Computed values

Q: What does r²SCAN on r²SCAN+rVV10 geometries give for a surface Cu atom (bonded to 8 Cu, and to Cl and Hf of the adsorbate; 0.1 Å above the adsorbate-free surface's top heavy atom; one of 4 alike) beside intact adsorbed HfCl4 on bare Cu(100) (coverage 0.99 per nm²)?
A: The initial-state Bader charge of Cu (no core hole) is 0.13 e and the Cu Bader charge (core-hole state, incl. hole charge) is 0.62 e.